Q: What does r2SCAN+rVV10 give for an O atom (in C4H9AlO; bonded to C and Al; accepting an H bond from O) of the adsorbed product of the step O-AlMe(OiPr)* + H → O-Al(OiPr)(CH2)* + H2 (earlier: AlMe2(OiPr) monomer binds at O-H and loses Me as CH4) on α-cristobalite SiO2(101) with 4.9 single silanols per nm² (coverage 0.61 per nm²) (remark: the product may have lower forms)?
A: The r(O-C) is 1.43 Å, the r(O-Al) is 1.73 Å, the H···A hydrogen-bond length (accepted from O) is 1.59 Å and the Δz above the uppermost heavy atom of the adsorbate-free surface is 1.2 Å.

Task: estimate the r2SCAN+rVV10 result for an O atom (in C2HF3O2; bonded to C, and to Si of the surface) of reacted CF3COOH (inserted into a surface Si-Si bond) on Cl/Si(100)-(2×1) (1 ML, one Cl per dimer atom) (coverage = 0.85/nm2) (remark: other products may be lower).
Answer: r(O-C) 1.42 Å, O(adsorbate)-Si(surface) bond distance 1.66 Å and Δz above the uppermost heavy atom of the adsorbate-free surface -1.1 Å

Task: estimate the r2SCAN+rVV10 result for an O atom (bonded to C, and to Ru of the surface; one of 3 alike) of intact adsorbed tricarbonyl(2,3-dimethylbutadiene)ruthenium on (2×2)-O/Ru(0001) (0.25 ML, hcp hollow) (coverage = 0.99/nm2) (remark: at best metastable, as a reacted form is lower).
Answer: r(O-C) 1.24 Å, O(adsorbate)-Ru(surface) bond distance 2.14 Å and Δz above the uppermost heavy atom of the adsorbate-free surface 0.9 Å

Q: What does r2SCAN+rVV10 give for an O atom (in CHO2; bonded to C, and to Zn of the surface) of reacted HCOOH (split into CHO2 (on In and Zn) and H (on O)) on bare amorphous InGaZnO4 (coverage 0.86 per nm²) (remark: one small patch, and a learned potential made the glass; other products may be lower)?
A: The r(O-C) is 1.26 Å, the O(adsorbate)-Zn(surface) bond distance is 2.01 Å and the Δz above the uppermost heavy atom of the adsorbate-free surface is 0.0 Å.

Task: estimate the r2SCAN+rVV10 result for an O atom (bonded to C and Si, and to Hf of the surface; one of 2 alike) of intact adsorbed SiPh(OMe)3 on HfO2(-111) (monoclinic, hydroxylated, 2.3 terminal OH nm⁻² + 2.3 bridging OH nm⁻²) (coverage = 0.76/nm2).
Answer: r(O-C) 1.44 Å, r(O-Si) 1.73 Å, O(adsorbate)-Hf(surface) bond distance 2.22 Å and Δz above the uppermost heavy atom of the adsorbate-free surface 0.4 Å